Computed values

Calculations on ordered Si₀.₅Sn₀.₁₂₅Ge₀.₃₇₅ (space group P1) with HSE06 yield an average distance d_avg from Sn to the 4 nearest atoms of 2.586 Å.
Calculations on CdSSnTe (space group Cm) with r2SCAN yield an average distance d_avg from Sn to the 4 nearest atoms of 2.868 Å.
With r2SCAN, we obtain for Ba₄Ge₃O₁₂Sn (space group P1) an average distance d_avg from Sn to the 4 nearest atoms of 1.979 Å.
With r2SCAN, we obtain for CSi₃Sn (space group Cm) an average distance d_avg from Sn to the 4 nearest atoms of 2.489 Å and an average distance d_avg from C to the 4 nearest atoms of 2.072 Å.
Calculations on ordered Sn₀.₆₂₅Si₀.₃₇₅ (space group Cm) with r2SCAN yield an average distance d_avg from Sn to the 4 nearest atoms of 2.689 Å.
Calculations on CGeSi₆Sn₄ (space group P1) with r2SCAN yield an average distance d_avg from Sn to the 4 nearest atoms of 2.590 Å.
Calculations on ordered Sn₀.₂₅Si₀.₇₅ (space group C2/m) with HSE06 yield an average distance d_avg from Sn to the 4 nearest atoms of 2.588 Å.
With r2SCAN, we obtain for SnPb2Si5 (space group Cm) an average distance d_avg from Sn to the 4 nearest atoms of 2.648 Å and an average distance d_avg from Pb to the 4 nearest atoms of 2.698 Å.